{"formula": "BN", "sg": "F-43m", "case": "vacancy of B next to interstitial H, charge -1, C1 but nearly C3v symmetry", "xc": "HSE06 at r2SCAN's lattice", "length of the defect's H-N bond [Å]": 1.040, "H...N separation between the hydrogen of the defect and the closest acceptor it points towards [Å]": 1.926}